DFT results

r2SCAN+rVV10 predicts that KPrTe4 (P4/nbm, tetragonal) has an average electron effective mass of 0.52 mₑ.
r2SCAN predicts that Eu2GeB2O8 (Pbcn, orthorhombic) has a magnetic moment per atom of 0.9 Bohr magnetons per atom.
r2SCAN gives Ba2Rh3IrGe4 (P-4m2, tetragonal) a modulus of elasticity in shear of 45.6 GPa, a Young's modulus (Y) of 113 GPa, a Poisson's ratio (μ) of 0.24, a ρ_calc of 8.29 g cm⁻³, a bulk modulus of 64.3 GPa and a universal anisotropy factor AU of 1.2.
r2SCAN+rVV10 gives Na6BaBr8 (Fm-3m, cubic) a mean Bader basin volume V_Bader of Na of 9.8 Å^3, a mean Bader basin volume V_Bader of Ba of 26.3 Å^3 and a mean Bader basin volume V_Bader of Br of 43.1 Å^3.